Computed values

Within LDA, the Cr<sub>2</sub>Si<sub>2</sub>Yb (100) surface (No. 139) (7.4 Å thick film) (remark: doubtful: it includes the strain energy of another functional's geometry) is found to have a surface energy of 2.20 J/m2.
Within PBEsol, the Ga<sub>5</sub>Ti<sub>2</sub> (100) surface (No. 127) (18.1 Å thick film) is found to have a surface energy of 1.74 J/m2.
the CMo<sub>2</sub>Si (11-20) surface (No. 187) (8.9 Å thick film) was studied in HSE06 (remark: doubtful: it includes the strain energy of another functional's geometry), where its surface energy equals 2.61 J/m2.
Within r²SCAN, the IrScY (10-10) surface (No. 189) (6.1 Å thick film) is found to have a surface energy of 1.29 J/m2.
Within PBEsol, the (101) surface of MgCoB (P4/nmm) (11.9 Å film) is found to have a surface energy of 2.19 J/m2.
the HfSeTe (110) surface (No. 216) (11.0 Å thick film) was studied in LDA (remark: doubtful: it includes the strain energy of another functional's geometry), where its surface energy equals 0.50 J/m2.
Within WC, the (100) surface of Nb6NiCu (I4/mmm) (11.6 Å film) (remark: doubtful: it includes the strain energy of another functional's geometry) is found to have a surface energy of 2.45 J/m2.
Within PBEsol, the Au<sub>3</sub>Ge<sub>2</sub> (100) surface (No. 2) (14.7 Å thick film) is found to have a surface energy of 0.67 J/m2.
the Ba<sub>4</sub>I<sub>5</sub>Sb (100) surface (No. 12) (10.1 Å thick film) was studied in HSE06, where its surface energy equals 0.08 J/m2.
Within MEAM (force field), the Co<sub>3</sub>Ti (100) surface (No. 139) (3.6 Å thick film) is found to have a surface energy of 2.49 J/m2.
Within r²SCAN+D4, the CdHg<sub>4</sub>SSe<sub>4</sub> (010) surface (No. 44) (8.6 Å thick film) is found to have a surface energy of 0.29 J/m2.
Within HSE06, the (110) surface of Sc2PdAg (Fm-3m) (7.0 Å film) (remark: doubtful: it includes the strain energy of another functional's geometry) is found to have a surface energy of 1.21 J/m2.
The (10-10) surface of IrRhPd (P-3m1) (4.7 Å film) was studied in BEEF-vdW (remark: doubtful: it includes the strain energy of another functional's geometry), where its surface energy equals 2.14 J/m2.
the AsAu<sub>2</sub>PSr<sub>2</sub> (11-20) surface (No. 187) (4.4 Å thick film) was studied in HSE06 (remark: doubtful: it includes the strain energy of another functional's geometry), where its surface energy equals 0.77 J/m2.
The (110) surface of Ba2Bi2S5 (C2/m) (9.7 Å film) was studied in PBEsol, where its surface energy equals 0.39 J/m2.
The (100) surface of CaMgGa2Al (I-4m2) (4.2 Å film) was studied in PBEsol, where its surface energy equals 0.96 J/m2.
Within vdW-DF-C09, the (0001) surface of Ru3Co (P63/mmc) (8.3 Å film) is found to have a surface energy of 3.28 J/m2.
The (110) surface of Sc4TiN5 (I4/mmm) (6.6 Å film) was studied in r²SCAN, where its surface energy equals 1.36 J/m2.
Within HSE12s, the Ge<sub>2</sub>LaPdSi (100) surface (No. 107) (6.7 Å thick film) (remark: doubtful: it includes the strain energy of another functional's geometry) is found to have a surface energy of 0.93 J/m2.
Within r²SCAN, the AsCNbZr (11-20) surface (No. 164) (8.4 Å thick film) is found to have a surface energy of 2.26 J/m2.
the Sb<sub>2</sub>TiZr (100) surface (No. 4) (11.0 Å thick film) was studied in LDA (remark: doubtful: it includes the strain energy of another functional's geometry), where its surface energy equals 1.43 J/m2.
Within PET-OMat-S (machine-learned potential), the (001) surface of ZrFe4Si2 (P42/mnm) (3.7 Å film) is found to have a surface energy of 2.29 J/m2.
Within HSEsol, the N<sub>5</sub>TaY<sub>4</sub> (110) surface (No. 79) (5.3 Å thick film) (remark: doubtful: it includes the strain energy of another functional's geometry) is found to have a surface energy of 2.02 J/m2.
Within r²SCAN, the (110) surface of Rb2LiAlH6 (Fm-3m) (8.4 Å film) is found to have a surface energy of 0.41 J/m2.
Within PET-OMat-S (machine-learned potential), the Ge<sub>3</sub>NbSiTi (100) surface (No. 5) (4.3 Å thick film) is found to have a surface energy of 1.12 J/m2.
Within r²SCAN+SOC, the BiF<sub>6</sub>Rb (11-20) surface (No. 148) (3.9 Å thick film) is found to have a surface energy of 0.13 J/m2.
The (010) surface of CsCuAs (C2/m) (4.1 Å film) was studied in r²SCAN, where its surface energy equals 0.61 J/m2.
the Au<sub>2</sub>Ca<sub>3</sub>Sr<sub>4</sub> (010) surface (No. 12) (6.2 Å thick film) was studied in HISS (remark: doubtful: it includes the strain energy of another functional's geometry), where its surface energy equals 0.47 J/m2.
Within PBEsol, the CoSiTa<sub>4</sub> (100) surface (No. 97) (9.2 Å thick film) is found to have a surface energy of 3.33 J/m2.
Within r²SCAN, the Cu<sub>2</sub>Pt<sub>3</sub> (110) surface (No. 83) (8.6 Å thick film) is found to have a surface energy of 2.08 J/m2.
the CuPd<sub>2</sub>Ta (110) surface (No. 123) (8.0 Å thick film) was studied in LDA (remark: doubtful: it includes the strain energy of another functional's geometry), where its surface energy equals 2.36 J/m2.
Within PET-OMat-S+D3(BJ) (machine-learned potential), the Bi<sub>3</sub>Br<sub>2</sub>NaO<sub>4</sub> (110) surface (No. 38) (7.8 Å thick film) is found to have a surface energy of 0.76 J/m2.